DFT results

Sn4Pt3Ni (P-3m1), (10-13) face, spin-restricted by PBEsol → surface energy 1.23 J/m2